{"compound": "initially bare Si(100), with buckled dimers (p(2×2)), then modified (added Cl: 10.2 per nm²)", "system": "recoil ejection of Si from the surface, kick along the outward normal to the Si atom and not to its ligands, which has 1 Si-Si and 3 Si-Cl bonds to the surface or its ligands and lies 1.03 Å below the highest atom, 1.18 nm² cell at 0 K", "method": "r2SCAN molecular dynamics", "remark": "not checked against measurements", "outward kinetic energy left to the SiCl3 once it has escaped (estimated after a recoil of 4.316 eV) [eV]": 0.58, "outward kinetic energy left to the SiCl3 once it has escaped (estimated after a recoil of 4.677 eV) [eV]": 0.78, "outward kinetic energy left to the SiCl3 once it has escaped (estimated after a recoil of 5.492 eV) [eV]": 0.89, "outward kinetic energy left to the SiCl3 once it has escaped (estimated after a recoil of 7.572 eV) [eV]": 0.98, "outward kinetic energy left to the SiCl3 once it has escaped (estimated after a recoil of 10.44 eV) [eV]": 1.33, "outward kinetic energy left to the SiCl3 once it has escaped (estimated after a recoil of 12.93 eV) [eV]": 1.57}